Compound, Symmetry, Case, Functional, ΔE_f [eV per atom], measured
rhombohedral EuBe(BF4)F3, #160, -, r2SCAN, -3.5, -
monoclinic thallium tetrafluoroaluminate, #15, -, LDA, -3.2, -
monoclinic tricalcium divanadate, #12, -, r2SCAN, -3.1, Ca3V2O8 (R3c): formation enthalpy = -3777.9 kJ/mol (298 K)
tetragonal bismuth copper oxysulfide, #129, -, HSE06+D3, -0.8, -
P2-sodium cobalt oxide, -, -, r2SCAN+U, -1.5, -
rhombohedral yttrium orthoborate, #167, -, PBE, -3.1, -
Ti2Ni2Be15, R-3m, -, r2SCAN, -0.3, -
NdHo2O4I, Cmcm, -, PBE, -3.2, -
Br, Pm-3m, -, r2SCAN+D3, 0.5, -
tetragonal potassium calcium indium antimonide KCaInSb2, #119, -, r2SCAN+rVV10, -0.7, -
orthorhombic silver vanadium fluoride AgVF7, #63, -, r2SCAN+U, -2.2, -
orthorhombic SiNH, #29, -, r2SCAN, -0.7, -
rhombohedral rubidium terbium sulfide RbTbS2, #166, -, r2SCAN+rVV10, -2.2, -
tetragonal barium magnesium tungsten nitride Ba2MgWN4, #82, -, HSE06, -0.9, -
rhombohedral C3N, #166, -, r2SCAN, 0.2, -
tetragonal potassium manganese bromide K2MnBr5, #123, -, r2SCAN+U, -1.4, -
Li2CaGeO4, I-42m, -, r2SCAN+rVV10, -2.5, -
hexagonal chromium diboride, #194, NSP calculation, r2SCAN, -0.2, "CrB2 (P6/mmm): formation enthalpy = -130 kJ/mol, or -0.449 eV/atom (298 K)"
ω-tungsten diboride, -, -, r2SCAN, -0.3, -
trigonal aluminum molybdenum nitride Al5MoN4, #156, NSP calculation, r2SCAN, -1.1, -
monoclinic gadolinium yttrium fluoride GdYF6, #11, -, r2SCAN, -4.4, -
cubic Mn2BeAl intermetallic, #225, -, r2SCAN, -0.1, -
Rb2K4Te3, I4/mmm, -, r2SCAN, -1.2, -
Bi2Ge2O7, P-1, -, r2SCAN, -1.6, -
K2PtH2, I4/mmm, -, r2SCAN, -0.4, -
Ba3Fe2O6, Imm2, -, r2SCAN+U, -2.4, -
Fe3CoPt2, P-3m1, -, PBE, 0.0, -
tetragonal rubidium osmium chloride RbOsCl6, #129, -, r2SCAN+rVV10, -1.1, -
fergusonite praseodymium orthoniobate, -, -, PBEsol, -3.1, -
CrTiO3, R3c, -, r2SCAN+rVV10, -2.8, -
CoTa2O6, P42/mnm, -, r2SCAN+U, -2.8, -
tetragonal silver beryllium phosphide AgBeP, #129, -, r2SCAN+rVV10, -0.1, -